BEEF-vdW on rescaled rev-vdW-DF2 geometries predicts that As in place of one N atom 4.3 Å below the TiN(100) surface (remark: the same calculation in rev-vdW-DF2 missed its lab check on pure metals; run without spin, though it may be magnetic) has a substitution energy (As taken from gaseous AsH3 minus 3/2 H2, N returned to gaseous NH3 minus 3/2 H2) of 4.55 eV.
RPBE//r2SCAN+rVV10 gives the etch step (*Si)GeCl3 → *SiCl + GeCl2(g) (GeCl2 leaving; once the site has reacted with 2 HCl) on Si0.5Ge0.5(100)-(2×1), with one Cl on each dimer atom (at the Ge that starts bonded to Cl at 2.15, Cl at 2.16, Cl at 2.16 and Si at 2.45 Å, whose 2.16 Å bond breaks, whose 2.45 Å bond breaks, 1.22 nm² cell) (remark: r2SCAN+rVV10 missed its lab check on barriers; includes the strain of a crowded layer; may include the relief of strain in an etched pit; one random arrangement of the alloy) a reverse barrier from the adsorbed products of 1.65 eV.
HSE06-D3(BJ)//r2SCAN+rVV10 predicts that the reaction Al* + TaCl5(g) → [1 Ta in Al's place, with 2 Cl adsorbed]* + AlCl3(g) at a top Al atom (originally bonded to 3 O) on α-Al2O3 (0001), clean surface (lateral cell area of 1.37 nm²) (remark: not checked against measurements) has a reaction energy of the conversion of -2.30 eV.
rev-vdW-DF2 predicts that CH3OH* on Ru(0001) with C5H5 preadsorbed at 1.9 nm⁻² (simulation cell of 1.59 nm² in the surface plane) has an adsorbate net charge from Bader charge analysis of -0.02 e, a work-function difference between the surface with and without the adsorbate of -0.24 eV and an upper end of the adsorbate's harmonic vibrational spectrum of 3428 cm^-1.
B3LYP-D4/C-PCM with 12 explicit outer waters predicts that aqueous [RuF4(H2O)2]⁻ (octahedral, doublet) has a ⟨d(Ru–F)⟩ of 1.996 Å, a mean Ru–O(aqua) distance of 2.099 Å, a number of solute–H···OH₂ hydrogen bonds to the outer waters of 4 and a number of H-bonds accepted by the solute from the outer waters of 7.
ωB97M-V//ωB97X-D3(BJ) predicts that the dipolar dissociation (DD) channel e⁻ + SiF(OH)3 → F⁻ + [Si(OH)3]⁺ + e⁻ (gas phase) (remark: not checked against measurements) has a 0 K thermochemical limit for the reaction of 10.32 eV.
r2SCAN+rVV10//rev-vdW-DF2 gives MoCp(CO)3 adsorbed on Mo(110) (remark: the same calculation in rev-vdW-DF2 missed its lab check) a ΔE_form (ref. Mo(s), CH4(g), H2O(g), H2(g)) of 6.54 eV.
transition-state theory on r2SCAN+rVV10 gives HfI4 adsorbed on a full inhibitor layer of bis(dimethylamino)dimethylsilane (bound by SiMe2(NMe2)2 + H* → SiC4H12N* + C2H7N; 2.1 per nm²) on a-SiO2 (4.1 OH/nm²) (1.45 nm² surface unit cell, gas-phase pressure of 10 Pa) (remark: not checked against measurements; one patch of a glass that a learned potential made; the slab has a lower form; with estimated vibrations) a base-10 logarithm of the equilibrium fractional coverage of the intact adsorbate at 250 °C, without reactions of -8.2.